Simulation summary

We ran r2SCAN on the Lu-Au-Al compound LuAu<sub>2</sub>Al [Fm-3m] and found that its volume is 18.8 Å³ per atom.
When RbClF<sub>6</sub> [R-3] is calculated with r²SCAN+rVV10, the density is 3.36 g/cm³, the energy above competing phases is -56 meV/atom and the cohesive energy is 2.27 eV/atom.
When the Th-Sn compound ThSn [Fm-3m] is calculated with r2SCAN, the phonon-limited resistivity at 300 K along the best direction in r2SCAN is 35.67 μΩ cm, the ratio of the highest to the lowest resistivity by direction in r2SCAN is 1, the phonon-limited resistivity at 77 K by Ziman's formula in r2SCAN is 6.75 μΩ cm, the rise of the phonon-limited resistivity with temperature at 300 K in r2SCAN is 0.349 % per K, the Drude lifetime of the electrons at 300 K in r2SCAN is 45.9 fs and the plasma energy in r2SCAN is 1.73 eV.
We ran PBEsol on CeOs2 [Fd-3m] and found that its resistivity at 300 K of a square wire 8 nm wide is 133.3 μΩ cm.
We ran r2SCAN on NiSi [P-62m] (remark: the magnetic order is undecided) and found that its largest atomic moment is 0.07 μB, its magnetisation is 0.06 T, its size of the spin polarisation at Fermi level is 16 % and its lead of parallel spins over the best other order is 2.1 meV per magnetic atom.
When copper zinc sulfide (CuZnS<sub>4</sub>) [P2<sub>1</sub>/c] is calculated with r2SCAN, the ratio of the second-greatest to the greatest of the three principal plasma energies is 0.89 and the redness a* less yellowness b* is 4.
When calcium tin telluride (CaSnTe<sub>2</sub>) [P4/mmm] is calculated with r²SCAN+rVV10, the density is 5.36 g/cm³, the energy above competing phases is 11 meV/atom and the cohesive energy is 3.77 eV/atom.
We ran r²SCAN+rVV10 on the Ba-Mg-Pb-Sn compound BaMg<sub>2</sub>PbSn [P4/nmm] and found that its density is 5.69 g/cm³, its energy above competing phases is 17 meV/atom, its cohesive energy is 3.03 eV/atom and its states at Fermi level is 0.30 per eV per atom.
We ran HSE06 on spinel CdAl<sub>2</sub>O<sub>4</sub> [Fd-3m] and found that its computed least direct gap is 4.48 eV.
We ran PBEsol on Li3Ga [Fm-3m] and found that its density is 2.42 g/cm³ and its states at Fermi level is 0.39 per eV per atom.
We ran r²SCAN+rVV10, averaged at 300 K on barium lead selenide (BaPb<sub>3</sub>Se<sub>4</sub>) [Pm-3m] and found that its mean hole mass is 0.21 mₑ.
We ran r2SCAN on BiTeBr [P3m1] and found that its electronic permittivity is 8.95.
We ran r2SCAN on strontium bismuth telluride (SrBi<sub>2</sub>Te<sub>4</sub>) [R-3m] and found that its computed least direct gap is 1.06 eV.
We ran r²SCAN, from the optical spectrum on the Ca-Cu-Cd-Zn compound CaCu<sub>2</sub>CdZn<sub>2</sub> [Cmmm] and found that its plasma energy of the free electrons is 6.82 eV.
When the Cs-Cd-In compound CsCdIn<sub>2</sub> [Cmcm] is calculated with r²SCAN+rVV10, for the best-conducting or the mean polarisation, the energy of the lowest plasmon for the best-conducting or the mean polarisation is 7.51 eV.
We ran optB86b-vdW on In<sub>2</sub>SeS [R3m] and found that its density is 5.03 g/cm³ and its energy above competing phases is 15 meV/atom.
We ran r²SCAN+rVV10 on LiSbSe<sub>2</sub> [Cm] and found that its volume is 23.8 Å³ per atom.
We ran r²SCAN+rVV10 on PbGeBr2Cl2 [P1] (remark: without LO-TO splitting) and found that its highest zone-center phonon is 252 cm⁻¹.
When LiTi3N4 [R-3m] is calculated with r2SCAN, the formation energy is -1.68 eV per atom.
We ran r²SCAN+rVV10 on Sb<sub>2</sub>SeCl [R-3m] and found that its density is 4.96 g/cm³, its energy above competing phases is 59 meV/atom, its cohesive energy is 2.84 eV/atom and its states at Fermi level is 0.04 per eV per atom.
We ran HSE06+D3 on GaGeS [R-3m] and found that its volume is 21.6 Å³ per atom.
We ran PBEsol on the Sr-Pd-Ga compound SrPd<sub>2</sub>Ga [R-3m] and found that its magnetic moment is 0.00 μB per atom.
We ran r²SCAN+rVV10 on Li<sub>7</sub>NBr<sub>4</sub> [Immm] and found that its magnetic moment is 0.00 μB per atom.
We ran evGW0 from r²SCAN on VSiN<sub>3</sub> [Cc] and found that its least direct gap by evGW0 is 2.81 eV.